DFT results

A freestanding sheet of SnPtS<sub>2</sub>Se<sub>2</sub> (Cm) (1-layer slab) was studied in r²SCAN+D3(BJ)-ATM+SOC (remark: doubtful), where its ionization potential equals 5.67 eV.
A freestanding sheet of Sn<sub>2</sub>SSe<sub>3</sub> (P-1) (2 layers thick) was studied in r²SCAN+D3(BJ), where its ionization potential equals 6.40 eV.
Within SCAN, a Li<sub>2</sub>O(001) slab (P4<sub>2</sub>/mnm) (18.4 Å thick) is found to have an ionization potential of 5.16 eV.
a CaHgO<sub>2</sub>(11-20) slab (P6<sub>3</sub>/mmc) (3.6 Å thick) was studied in LDA, where its ionization potential equals 5.83 eV.
The (100) surface of YAl3O6 (C2/c) (9.6 Å film) was studied in WC, where its ionization potential equals 5.02 eV.
Within r²SCAN, a freestanding sheet of Ti<sub>2</sub>VSn<sub>2</sub>S<sub>10</sub> (C2/m) (2 layers thick) is found to have an ionization potential of 6.47 eV.
A freestanding sheet of In<sub>2</sub>Ga<sub>4</sub>Te<sub>5</sub>Se was studied in HSE06 (remark: doubtful), where its ionization potential equals 5.56 eV.
Within r²SCAN+rVV10, the (100) surface of CaMgGe (Pnma) (14.8 Å film) is found to have an ionization potential of 2.15 eV.
The (100) surface of CsAlTe2 (I4/mcm) (13.4 Å film) was studied in LAK, where its ionization potential equals 5.37 eV.
Within TASK, the (11-20) surface of In2GaPSb2 (P3m1) (8.7 Å film) is found to have an ionization potential of 4.88 eV.
Within PBEsol, a BeHgS<sub>2</sub>(11-20) slab (R3m) (5.6 Å thick) is found to have an ionization potential of 5.98 eV.
Within PBEsol, the (010) surface of Si2GeSn (Fmm2) (19.4 Å film, hydrogen-capped) is found to have an ionization potential of 4.16 eV.